Computed values

Pd3PtTe4 (10-10) surface [P-3m1], 10.8 Å slab by DFT (LDA) (remark: doubtful: it includes the strain energy of another functional's geometry) => surface energy per unit area 0.66 J/m^2
GeSiN2O (0 0 1) surface [P21], 14.4 Å slab by WC (remark: doubtful: it includes the strain energy of another functional's geometry) => surface energy per unit area 1.57 J/m^2
TiMoCo (0 1 0) surface [Ima2], 11.7 Å slab by DFT-PBEsol => surface energy per unit area 2.90 J/m^2
RuCo2 (0001) surface [P-3m1], 6.2 Å slab by SevenNet-l3i5 (machine-learned potential) => surface energy per unit area 3.93 J/m^2
FeSi-type RhSn (0 0 1) surface, 7.7 Å slab by optB88-vdW (remark: doubtful: it includes the strain energy of another functional's geometry) => surface energy per unit area 0.92 J/m^2
Sr2SnBiP2 [P4mm], (110) surface, 12.6 Å film by MACE-MPA-0 (machine-learned potential) => surface energy per unit area 0.36 J/m^2
ordered Sc0.5In0.5N (10-10) surface [R-3m], 5.6 Å slab by PW91 (remark: doubtful: it includes the strain energy of another functional's geometry) => surface energy per unit area 2.36 J/m^2
ZrP2 (zirconium diphosphide) [Pnma], (0 1 0)-oriented surface, 3.5 Å slab by DFT-PBEsol => surface energy per unit area 1.33 J/m^2